GGA-PBEsol run on Rb3RhClF5 (space group Cm) finished: formation energy per atom = -2.19 eV per atom
PET-OMAD-S (machine-learned potential) run on SrMgZnGa2 (space group I-4m2) finished: formation energy per atom = -0.35 eV per atom
r2SCAN+SOC run on NbIr4Al5 (space group P4/mmm) (remark: doubtful: it includes the strain energy of another functional's geometry) finished: formation energy per atom = -0.89 eV per atom
GGA-PBEsol run on Cs2Al2P2S (space group C2/m) finished: formation energy per atom = -0.82 eV per atom
r²SCAN run on Mg2NiGa3 (space group Cmcm) finished: formation energy per atom = -0.25 eV per atom
LDA run on Mg2CdTe3 (space group Cc) (remark: doubtful: it includes the strain energy of another functional's geometry) finished: formation energy per atom = -0.66 eV per atom
HSE run on CdZn2STe2 (space group P3m1) finished: formation energy per atom = -0.68 eV per atom
OFR2 run on TiRhCoZn (space group F-43m) (remark: doubtful: it includes the strain energy of another functional's geometry) finished: formation energy per atom = -0.55 eV per atom
r²SCAN run on ScBi3O6 (space group P21/c) finished: formation energy per atom = -1.86 eV per atom
r2SCAN+D3(BJ)-ATM+SOC run on In2Al2PSb3 (space group Cm) (remark: doubtful: it includes the strain energy of another functional's geometry) finished: formation energy per atom = -0.26 eV per atom
r²SCAN run on SmZn2Al2 (space group I4/mmm) (remark: not the ground state; doubtful: it includes the strain energy of another functional's geometry) finished: formation energy per atom = -0.43 eV per atom
r²SCAN run on YScTa2Ir4P4 (space group Pm) finished: formation energy per atom = -0.88 eV per atom
r2SCAN+SOC run on SrMg2Y (space group P4/mmm) finished: formation energy per atom = -0.07 eV per atom
r²SCAN run on CuAgAl2S2Te2 (space group P1) finished: formation energy per atom = -0.65 eV per atom
GGA-PBEsol run on MnFe3Co (space group Cmmm) finished: formation energy per atom = 0.02 eV per atom
PET-MAD-S 1.6+D3(BJ) (machine-learned potential) run on Mo2SSeTe2 (space group Cm), sheet, 1 layer finished: formation energy per atom = -0.51 eV per atom
LDA run on In2AlTe4 (space group I-42m) (remark: doubtful: it includes the strain energy of another functional's geometry) finished: formation energy per atom = -0.24 eV per atom
r2SCAN+SOC run on Mg2Hf2Ti (space group I4/mmm) (remark: doubtful: it includes the strain energy of another functional's geometry) finished: formation energy per atom = 0.02 eV per atom
r2SCAN+D3(BJ) run on TaW3SSe7 (space group Cm) finished: formation energy per atom = -0.73 eV per atom
GGA-PBEsol run on Zn2PAt (space group I-42d) finished: formation energy per atom = -0.32 eV per atom
r²SCAN run on Hf3Zr2ScCoBi2 (space group Ama2) finished: formation energy per atom = -0.35 eV per atom
r²SCAN run on YRhCd4 (space group F-43m) finished: formation energy per atom = -0.24 eV per atom
HSE run on YNiZn3 (space group P2_1/m) (remark: doubtful: it includes the strain energy of another functional's geometry) finished: formation energy per atom = -0.31 eV per atom
GGA-PBEsol run on Hf4Ti2SiGe3 (space group Amm2) finished: formation energy per atom = -0.78 eV per atom